Calculated properties

corundum-type titanium(III) oxide (R-3c) / HSE / largest local moment: 0.59 μB / net magnetization: 0.00 T
HgAs2 (P-3m1) / HSE / calculated minimum direct energy gap: 1.31 eV
PbTi13N13 (P4/nmm) / r²SCAN / crystallographic density Dx: 5.83 g/cc / energy relative to the most stable decomposition products: 54 meV per atom / cohesion energy: 6.48 eV atom⁻¹ / N(EF): 0.40 per eV per atom
KMo3Si2O9 (Ama2) / r²SCAN / crystallographic density Dx: 4.55 g/cc / energy relative to the most stable decomposition products: 72 meV per atom / cohesion energy: 5.84 eV atom⁻¹
Ni2HfZrS6 (P2/m) / r2SCAN+rVV10 / largest local moment: 1.21 μB / net magnetization: 0.00 T / absolute DOS spin polarization at EF: 36 %
Ni3Pd5Se (Amm2) / r²SCAN / formation energy from the elements: -0.03 eV atom⁻¹
TlCaCd4O(OH)6F5 (Pm), (20-1) face / r2SCAN+rVV10 / surface energy σ: 0.69 J/m2
h-boron nitride / diffusion Monte Carlo on cohesion (with LDA's fixed nodes, against r2SCAN+rVV10) / DMC correction to the cohesive energy: -0.11 eV atom⁻¹
BaLaSbO5 (C2/m), spin-paired calculation / r²SCAN / crystallographic density Dx: 6.31 g/cc / cohesion energy: 5.57 eV atom⁻¹
AuAs2P (I-42d), (102) face / r2SCAN+rVV10 / surface energy σ: 0.45 J/m2
PbFe4O7 (P2_1/m) / HSE / net spin moment: 0.00 μB/atom
As2TeSe2 (R3m) / r2SCAN+D4 / shear modulus: 21 GPa / Young modulus: 52 GPa